First-principles data

formula & symmetry & system & theory & remark & result \\
\hline
adsorbed Cu monomer on a pseudomorphic Al double layer on Ru(0001) & - & - & r²SCAN+rVV10 & not checked against measurements; the adatom is metastable, as it's lower once it enters or rearranges the surface; the added element's arrangement is assumed & minimum activation energy for surface diffusion by hopping 0.018 eV; exchange-mechanism migration barrier of the adatom at the surface 0.000 eV \\
RuO$_4$ adsorbate on the (101) surface of α-cristobalite SiO$_2$ bearing 2.4 Me3SiO– and 2.4 OH groups per nm² & - & undissociated, 0.61 molecules/nm² & rev-vdW-DF2//r²SCAN+rVV10 & not checked against measurements; one of several forms of this termination; at best metastable, as a reacted form is lower in r2SCAN+rVV10 & ΔE$_{ads}$ (negative means binding) -0.42 eV \\
non-crystalline InGaZnO$_4$ & - & O atom (bonded to 1 In, 1 Ga and 1 Zn; 2.71 Å from the defect) at an O vacancy holding one H (charge -1; as H on metal; the missing O was bonded to 2 Ga and 1 Zn; nearest metals Ga at 1.6 Å, Zn at 1.6 Å, Ga at 1.9 Å, Zn at 3.6 Å and Ga at 3.8 Å) & DFT (r2SCAN) & not checked against measurements; a learned potential made the glass; metals trap two of the electrons, and in HSE06 such forms are almost never as stable as charge +1; includes a lasting rearrangement of the glass; without the cell's charged background, about 0.2 eV higher per unit of positive charge; with the core hole its sign may differ & initial-state chemical shift of the O 1s binding energy from its mean in the defect-free film -0.32 eV; O 1s binding energy shift in the initial-state approximation, relative to the same atom without the defect -0.14 eV \\
bare monoclinic HfO$_2$($\bar{1}$11) substrate & - & ordered monolayer of the amine C12H27N (R-NH2 → RNH2*, R = dodecyl), 2.29 molecules/nm², 1 per cell & rev-vdW-DF2 & this kind of calculation missed its lab check; such tilts were far too large & chain tilt with respect to the substrate normal 67 ° \\
SiF$_2$ on the bare p(2×2)-reconstructed Si(100) surface with buckled dimers & - & undissociated, 0.85 molecules/nm² & r²SCAN+rVV10 & - & adsorption-induced vacuum level shift 0.18 eV \\
Mo & Im$\bar{3}$m & Hf_Mo at the 1/2⟨111⟩ edge dislocation, b = 1/2⟨111⟩, ξ ∥ ⟨112⟩, (110) glide plane, defect repeated periodically every 7.7 Å along the line & r²SCAN on PBEsol geometries & this method missed its lab check in other metals & segregation energy to the dislocation, sign chosen so that positive means attraction 0.83 eV \\
freestanding (01$\bar{1}$2)-oriented α-Al$_2$O$_3$ (corundum structure, R$\bar{3}$c) film 5 cation layers thick & - & Miller indices referred to a 4.8 × 4.8 × 13.0 Å cell, clean surface & one-shot HSE06 on r²SCAN+rVV10 orbitals and geometries & not checked against measurements; the k-mesh can miss a band edge & E$_{vac}$ − E$_{VBM}$ at the surface with the higher E$_{vac}$ 8.55 eV; ionization energy of the surface with the lower vacuum level 6.68 eV; electron affinity (EA) at the higher-vacuum-level face 3.51 eV; lower-vacuum-level-side electron affinity 1.65 eV; computed energy gap (counting any surface states) 5.03 eV \\
zinc-blende SiGe & - & migration of the nickel interstitial, an ordered alloy, path: the lowest for long-range travel, charge 0 & hybrid DFT (HSE06) & not checked against measurements & diffusion barrier 0.39 eV; ΔV$_m$ (> 0 if the migration barrier rises under compression) -2.8 Å³; strain derivative of the migration barrier for biaxial strain in the (001) plane (tensile positive), minimum over orientations 16 meV/%; strain derivative of the migration barrier for biaxial strain in the (001) plane (tensile positive), maximum over orientations 25 meV/%; min. dE_m/dε over orientations (uniaxial stress ∥ [110], tensile ε > 0) -2 meV/%; (∂E$_m$/∂ε)_max over orientations, uniaxial stress along [110], tension positive 26 meV/% \\
amorphous Si3N4 with 4.3 NH2 and 4.3 NH per nm² & - & reaction Mo(PhEt)2 → Mo(PhEt)* + PhEt (Mo(PhEt)2 = bis(ethylbenzene)molybdenum) at a full inhibitor layer of acetylacetone (enol) (bound by Hacac + NH2* → C5H7O2* + NH3; 3.4 per nm²), less one molecule per cell,, 1.16 nm² cell, gas at 10 Pa & transition-state theory on rev-vdW-DF2//r²SCAN+rVV10 & not checked against measurements; crowded by its periodic images; from a constrained structure, not a true saddle; its edge-sharing tetrahedra may be unusually reactive; one patch of a glass that a learned potential made; the slab has a lower form; the true top may be higher; with estimated vibrations & log10 k$_{fwd}$ (k$_{fwd}$ in s⁻¹, adsorbed reactant) at 250 °C -23.0 \\
Si at the coincidence interface of Cu(111) with O-terminated α-quartz SiO2(0001) & - & substituting on the most compressed Cu site, one solute atom per 0.66 nm², matched at 4:1 surface cells, rotated by 0°, SiO2 strained by 2.8% and 2.8% & DFT (r2SCAN) & not checked against measurements; an idealized interface, with no sites tried inside the SiO2 & E$_{seg}$ relative to a substitutional site in bulk Cu (negative if bound) 0.06 eV \\